DFT results

4-atom manganese cluster supported on the bare (10-10) surface of wurtzite ZnO, lowest-energy structure found, unreacted with the surface; HSE06+D3(BJ)//r²SCAN+rVV10 (remark: the same calculation in r2SCAN+rVV10 missed its lab check; rests on an intact structure that is metastable against reacting with the surface; the program warned about an electronic state); binding energy per atom against free atoms (positive if bound): 2.16 eV; energy to split into adsorbed clusters of 2 and 2 atoms: 0.15 eV